DFT-PBEsol run on V2B3 [Cmcm], -2% biaxial strain in the (001) plane (remark: without LO-TO splitting) finished: highest phonon wavenumber at q = 0 (without LO–TO splitting) = 995 cm⁻¹
PET-OMAD-S (machine-learned potential) run on TiAgAl₂ [P4/mmm, #123] (remark: without LO-TO splitting) finished: highest phonon wavenumber at q = 0 (without LO–TO splitting) = 287 cm⁻¹
DFT-PBEsol run on ZrAgCuSn [F-43m, #216] (remark: without LO-TO splitting) finished: highest phonon wavenumber at q = 0 (without LO–TO splitting) = 156 cm⁻¹
DFT-HSE06 run on CrSn4 [Im-3m], on the lattice of CrAl4 (remark: without LO-TO splitting) finished: highest phonon wavenumber at q = 0 (without LO–TO splitting) = 448 cm⁻¹
DFT-PBEsol run on PtCuIn4 [I422] (remark: without LO-TO splitting) finished: highest phonon wavenumber at q = 0 (without LO–TO splitting) = 197 cm⁻¹
MACE-MPA-0 (machine-learned potential) run on Pb₃FeNb₂O₉ [P-3m1, #164], on the lattice of Ba3FeNb2O9 (remark: without LO-TO splitting) finished: highest phonon wavenumber at q = 0 (without LO–TO splitting) = 763 cm⁻¹
DFT-HSE06 run on Cu₂GeS₃ [Imm2, #44], -0.75% uniaxial strain along [010] (remark: without LO-TO splitting) finished: highest phonon wavenumber at q = 0 (without LO–TO splitting) = 426 cm⁻¹
DFT-r2SCAN run on ordered PbGe₀.₂₅Sn₀.₇₅ [Cmm2, #35], +1.2% uniaxial strain along [001] (remark: without LO-TO splitting) finished: highest phonon wavenumber at q = 0 (without LO–TO splitting) = 188 cm⁻¹
SevenNet-l3i5 (machine-learned potential) run on Mg2PtAg [P4/mmm] (remark: without LO-TO splitting) finished: highest phonon wavenumber at q = 0 (without LO–TO splitting) = 254 cm⁻¹
DFT-PBEsol run on Cd₃Pt₄Li [I4/mmm, #139], on the lattice of Cd3Pt4In (remark: without LO-TO splitting) finished: highest phonon wavenumber at q = 0 (without LO–TO splitting) = 326 cm⁻¹
DFT-PBEsol run on MgAl₂TiO₆ [R3, #146], -2.4% uniaxial strain along [0001] (remark: without LO-TO splitting) finished: highest phonon wavenumber at q = 0 (without LO–TO splitting) = 719 cm⁻¹
r2SCAN+D3(BJ) run on ordered Hf₀.₅Zr₀.₅Se₁.₅Te₀.₅ [P3m1, #156], -2.25% uniaxial strain along [1-100] (remark: without LO-TO splitting) finished: highest phonon wavenumber at q = 0 (without LO–TO splitting) = 258 cm⁻¹
MACE-MPA-0 (machine-learned potential) run on ordered Ge₀.₈₇₅Si₀.₁₂₅ [Cm, #8], +2.25% shear strain between [100] and [010] (remark: without LO-TO splitting) finished: highest phonon wavenumber at q = 0 (without LO–TO splitting) = 344 cm⁻¹
r2SCAN+D4 run on BaSrO4 [Cmmm], -1% biaxial strain in the (100) plane (remark: without LO-TO splitting) finished: highest phonon wavenumber at q = 0 (without LO–TO splitting) = 942 cm⁻¹
DFT-r2SCAN run on Ba₂SrMgZn₂Se₆ [C2/m, #12] (remark: without LO-TO splitting) finished: highest phonon wavenumber at q = 0 (without LO–TO splitting) = 239 cm⁻¹
PET-OMat-S (machine-learned potential) run on ordered Ca₂NCl₀.₅I₀.₅ [P-6m2, #187], -3% uniaxial strain along [11-20] (remark: without LO-TO splitting) finished: highest phonon wavenumber at q = 0 (without LO–TO splitting) = 484 cm⁻¹